Calculated properties

Mg2HfGeO6 (Cm) was studied in PBE (remark: doubtful: the cell and its end members may not have kept one structure), where its energy of mixing from MgGeO3 and MgHfO3 in the C2/m structure equals 37.95 meV/atom.